First-principles data

- CoZrSc2 in Imm2: r2SCAN quadrupole coupling size (Co) 37.8 MHz, highest NQR line (Co) 8.05 MHz
- Au2PdZr in Pmmn: r2SCAN quadrupole coupling size (Pd) 120 MHz, highest NQR line (Pd) 32.3 MHz